α-cristobalite SiO2(101) with 4.9 single silanols per nm², band of the C-C stretch of CH bonded to two C and Ru (mixed with the bend of CH bonded to two C and Ru; the higher in wavenumber of 2 such; 2 modes per cell) at the reacting site before the step O-Ru(C5H5)* + HCOOH → O-Ru(O2CH)* + CpH (earlier: RuCp2 binds at O-H and loses Cp as CpH), 1.6 nm² cell
functional: r2SCAN+rVV10
remark: not checked against measurements
integrated IR absorption intensity per cell, polarised along the surface normal: 0.6 km/mol

NH2/NH-terminated β-Si3N4(0001) (6.0 NH2 nm⁻², 6.0 NH nm⁻²), band of the rock of CH2 bonded to two C (the higher in wavenumber of 2 such; one mode per cell) at the reacting site after the step Ru(chd)(CO)3 → Ru(chd)(CO)2* + CO (chd = 1,3-cyclohexadiene), 1.5 nm² cell
functional: r2SCAN+rVV10
remark: not checked against measurements; the product may have lower forms
integrated IR absorption intensity per cell, polarised along the surface normal: 0.0 km/mol

p(2×2) asymmetric-dimer phase of bare Si(100), band of the bend of CH bonded to two C and Hf (mixed with the C-C stretch of CH bonded to two C and Hf; the 4th highest in wavenumber of 6 such; 2 modes per cell) at the reacting site after the step HfCp(NMe2)3 → Hf(C5H5)(NMe2)2* + NMe2*, 1.2 nm² cell
functional: r2SCAN+rVV10
remark: not checked against measurements; the product may have lower forms
integrated IR absorption intensity per cell, polarised along the surface normal: 4.1 km/mol